Computed values

| formula | symmetry | system | functional | remark | result |
|---|---|---|---|---|---|
| GdBi2O4Cl | P4/mmm | Te substituting for Cl, 1 in 4 | DD-PBE0 | doubtful | maximum spin magnetic moment on a single atom 6.824 Bohr magnetons |
| Hf2InPt2Sb | No. 122 | (110)-oriented surface, 6.7-Å-thick slab | r²SCAN+D3(BJ) | - | work function 4.4 eV |